DFT (LDA) run on monoclinic IrPt3Si4 [Pm, no. 6] finished: density of states within about 0.2 eV of the Fermi level = 0.232 states/eV per atom
HSE06@PBE run on monoclinic GeSi2N4 [Cc, no. 9], -1.6% uniaxial strain along [010] finished: calculated band gap = 4.83 eV
rev-vdW-DF2 run on monoclinic RuO4 (ruthenium tetroxide) [C2/c, no. 15] finished: mean electron effective mass = 2.45 m_e
DFT-PBE run on monoclinic LaLuSi2O7 [C2, no. 5], +2.25% shear strain between [100] and [010] finished: energy relative to the unstrained cell = 0.894 meV/atom, shear stress = 0.922 GPa
optB88-vdW run on Nb5P6 [P63/mcm] (remark: doubtful: it includes the strain energy of another functional's geometry) finished: formation energy = -0.68 eV/atom
PET-OMat-S (machine-learned potential) run on rock-salt TiN [Fm-3m], +1% uniaxial strain along [001] finished: lowest optical phonon at the zone centre (negative if imaginary) = 459.6 cm⁻¹
DFT (LDA) run on hexagonal SnMoSe4 [P-6m2, no. 187] finished: volume = 21.6 Å³/atom
HSE06@PBE run on Mg2SnGeO6 [R3], +2% biaxial strain in the (11-20) plane finished: calculated band gap = 3.50 eV